With r2SCAN, we obtain for a Zn atom (bonded to 4 O; 3.35 Å from the defect) at an O vacancy holding two H (charge 0; as two H on metals; the missing O was bonded to 2 In and 2 Zn; nearest metals Zn at 1.8 Å, Zn at 2.0 Å, In at 2.2 Å, Ga at 3.4 Å and Ga at 3.5 Å) in a-InGaZnO4 cooled at a rate of 270 × 10¹² K/s (remark: such values missed their lab check; a learned potential made the glass; includes a lasting rearrangement of the glass) a quadrupole coupling C_Q of ⁶⁷Zn of 24.9 MHz and a field-gradient asymmetry η of 0.26.